With PET-OMat-S (machine-learned potential), we obtain for AgCuZn₄ (#12) a lowest zone-centre optic mode frequency (negative when imaginary) of 74.09 cm-1.
With r²SCAN, we obtain for MgWRh₂ (#65) a cell volume per atom of 14.8 Å3/atom.